r²SCAN+U+rVV10 predicts that GeV2I6 (C2/m) has an in-plane effective mass of holes of 1.6 m_0, a valence-band density-of-states effective mass of 2.1 m_0, a hole effective density of states (Nv) at 300 K of 7.9e+19 cm⁻³, a splitting between the top valence band and the next same-spin band of 0.40 eV and a depth of the opposite-spin valence-band top below the VBM of 0.60 eV.

r²SCAN+rVV10 predicts that U(BH4)4 (Cmcm) has an in-plane effective mass of holes of 22 m_0, a valence-band density-of-states effective mass of 16 m_0, a hole effective density of states (Nv) at 300 K of 1.6e+21 cm⁻³, a splitting between the top valence band and the next same-spin band of 0.00 eV and a depth of the opposite-spin valence-band top below the VBM of 2.01 eV.

r²SCAN+rVV10 predicts that NaCrP2Se6 (C2) has an in-plane effective mass of holes of 1.6 m_0, a valence-band density-of-states effective mass of 1.9 m_0, a hole effective density of states (Nv) at 300 K of 6.3e+19 cm⁻³, a splitting between the top valence band and the next same-spin band of 0.25 eV and a depth of the opposite-spin valence-band top below the VBM of 0.41 eV.

r²SCAN+rVV10 predicts that USnF6 (P2/c) has an in-plane effective mass of holes of 12 m_0, a valence-band density-of-states effective mass of 9.7 m_0, a hole effective density of states (Nv) at 300 K of 7.6e+20 cm⁻³, a splitting between the top valence band and the next same-spin band of 0.00 eV and a depth of the opposite-spin valence-band top below the VBM of 1.63 eV.

r²SCAN+U+rVV10 gives Co2MnO6 (Cmce) an in-plane effective mass of holes of 2.2 m_0, a valence-band density-of-states effective mass of 3.1 m_0, a hole effective density of states (Nv) at 300 K of 1.4e+20 cm⁻³, a splitting between the top valence band and the next same-spin band of 0.00 eV and a depth of the opposite-spin valence-band top below the VBM of 0.09 eV.

r²SCAN+rVV10 predicts that Cr2Se2IBr (Pmm2) has an in-plane effective mass of holes of 0.19 m_0, a valence-band density-of-states effective mass of 0.78 m_0, a hole effective density of states (Nv) at 300 K of 1.7e+19 cm⁻³, a splitting between the top valence band and the next same-spin band of 0.05 eV and a depth of the opposite-spin valence-band top below the VBM of 0.07 eV.

r²SCAN+U+rVV10 predicts that CaMn5Br12 (C2/m) has an in-plane effective mass of holes of 1.8 m_0, a valence-band density-of-states effective mass of 3.8 m_0, a hole effective density of states (Nv) at 300 K of 1.8e+20 cm⁻³, a splitting between the top valence band and the next same-spin band of 0.00 eV and a depth of the opposite-spin valence-band top below the VBM of 0.07 eV.

r²SCAN+rVV10 predicts that Sr2EuI6 (C2/m) has an in-plane effective mass of holes of 28 m_0, a valence-band density-of-states effective mass of 16 m_0, a hole effective density of states (Nv) at 300 K of 1.6e+21 cm⁻³, a splitting between the top valence band and the next same-spin band of 0.00 eV and a depth of the opposite-spin valence-band top below the VBM of 2.53 eV.

r²SCAN+rVV10 predicts that CrPuO6 (C2) has an in-plane effective mass of holes of 14 m_0, a valence-band density-of-states effective mass of 12 m_0, a hole effective density of states (Nv) at 300 K of 1e+21 cm⁻³, a splitting between the top valence band and the next same-spin band of 0.00 eV and a depth of the opposite-spin valence-band top below the VBM of 0.35 eV.